amorphous InGaZnO4 of low density (5.53 g/cm³), O atom (bonded to 2 Ga and 1 Zn; 3.43 Å from the defect) at an O vacancy holding one H (charge +1; as H on metal; the missing O was bonded to 2 In and 1 Ga; nearest metals In at 2.0 Å, In at 2.2 Å, Ga at 2.9 Å, Ga at 3.1 Å and Zn at 3.2 Å)
functional: r2SCAN
remark: such values missed their lab check; a learned potential made the glass
quadrupole coupling C_Q of ¹⁷O: -5.10 MHz
field-gradient asymmetry η: 0.73